Simulation summary

| Formula | Symmetry | System | Method | Remark | Result |
|---|---|---|---|---|---|
| Ba3ScPt4 | #123 | - | SevenNet-0 (machine-learned potential) | - | C11 67.07 GPa; C12 45.98 GPa; C13 38.97 GPa; C33 90.96 GPa; C44 -1.94 GPa |
| Si3GeS8 | #121 | - | HSE06+D3(BJ) | doubtful: it includes the strain energy of another functional's geometry | formation energy from the elements -0.71 eV per atom |
| BaPdS2 | #63 | -3% (001) biaxial strain | PBEsol+DMFT | - | calculated band-gap energy 1.02 eV |
| CsMoBr6 | R-3m | - | DFT-r2SCAN | - | maximum site-projected spin moment 0.944 Bohr magnetons |
| Rb3CrH6 | #225 | - | DFT-PBEsol | - | magnetic moment 0.30 μB per atom |
| CeFe3B2 | #191 | - | PBEsol+SOC | - | calculated band-gap energy 0.00 eV |
| Y3PSb2 | #164 | - | PET-OMAD-S (machine-learned potential) | - | C44 59.84 GPa; VRH Poisson's ratio 0.257; polycrystalline longitudinal sound velocity 4.661 km s⁻¹; polycrystalline shear wave velocity 2.665 km s⁻¹; elastic Debye temperature θD 296.8 K |
| CuGeF6 | P3 | - | SevenNet-0 (machine-learned potential) | - | polycrystalline shear wave velocity 1.943 km s⁻¹; elastic Debye temperature θD 275.1 K |
| Ta6CuAu | #123 | fixed Ta6AgAu cell | DFT-PBEsol | - | density of states within about 0.4 eV of the Fermi energy 0.893 states/eV per atom |
| Mo2IrCo | #123 | - | MACE-MPA-0 (machine-learned potential) | - | compression modulus 295 GPa |
| HfV2C2 | #166 | +3% [11-20] uniaxial strain | DFT-PBEsol | - | volume per atom 11.6 A^3/atom |
| Zn2LaAuTe4 | P2/m | at 4 GPa | PET-OMat-S (machine-learned potential) | doubtful: the cells may differ in a second way, such as a distortion that only some of them made, so their differences needn't come from the stated change | volume per atom 26.1 A^3/atom |
| ZrRuSi | P-62m | - | DFT-HSE06 | - | density of states within about 0.2 eV of the Fermi energy 0.335 states/eV per atom |
| In2ZnSiO4 | #12 | +3% (001) biaxial strain | DFT-PBEsol | - | volume per atom 12.6 A^3/atom |
| Be2SSe | I-42d | -3% biaxial strain in the (100) plane, other dimensions held | DFT-HSE06 | doubtful | electron band mass 0.33 m0 |
| ScCrW4 | #8 | external pressure of 3 GPa | DFT (LDA) | - | density of states within about 0.2 eV of the Fermi energy 0.717 states/eV per atom |